Simulation summary

LAK on r²SCAN geometries run on amorphous InGaZnO4 quenched at 3 K/ps, O atom (bonded to 1 Ga and 2 Zn at 1.87 to 2.03 Å), defect-free quenched configuration #4 (remark: such values missed their lab check; a learned potential made the glass) finished: ¹⁷O QCC (C_Q) = -1.29 MHz